Calculated properties

1. antiperovskite Sr3NSb (Pm-3m): DFT-PBEsol bulk modulus B$_0$ 50 GPa
2. half-Heusler yttrium platinum antimonide: PET-OMAD-S (machine-learned potential) bulk modulus B$_0$ 105 GPa
3. YGaN2 (P-4m2): DFT-PBE bulk modulus B$_0$ 125 GPa
4. Al3GaSb4 (P-43m): PET-OMAD-S (machine-learned potential) bulk modulus B$_0$ 47 GPa
5. half-Heusler RuTaSb: DFT-PBEsol bulk modulus B$_0$ 195 GPa
6. TaNb3P4 (C2): DFT-PBEsol bulk modulus B$_0$ 208 GPa
7. TiMo3Al2C2 (P3m1): DFT-PBEsol bulk modulus B$_0$ 192 GPa
8. fluorite cadmium(II) fluoride (Fm-3m): r2SCAN+rVV10 bulk modulus B$_0$ 118 GPa [measured: bulk modulus 106 GPa]
9. AlSb (F-43m), +5.4% shear strain between [001] and [110]: DFT-PBEsol bulk modulus B$_0$ 53 GPa [measured: unstrained AlSb (zincblende, F-43m): bulk modulus 59 GPa]
10. Mo$_2$Ta (I4/mmm): DFT-PBEsol bulk modulus B$_0$ 260 GPa
11. CaScGeH (P-6m2): DFT (LDA) bulk modulus B$_0$ 63 GPa
12. Zn$_4$Se$_3$O (P-43m): PET-OMAD-S (machine-learned potential) bulk modulus B$_0$ 78 GPa
13. InGaN2 (P-4m2): DFT-PBEsol bulk modulus B$_0$ 159 GPa
14. YNi2P2 (I4/mmm): DFT-PBEsol bulk modulus B$_0$ 162 GPa
15. zinc-blende GaAs (F-43m), at 4 GPa: DFT-PBEsol bulk modulus B$_0$ 87 GPa [measured: GaAs (F-43m) at ambient pressure: bulk modulus 74.7 GPa]
16. ordered Sc$_{0.25}$Ga$_{0.5}$Al$_{0.25}$N (Cmmm): MACE-MPA-0 (machine-learned potential) bulk modulus B$_0$ 198 GPa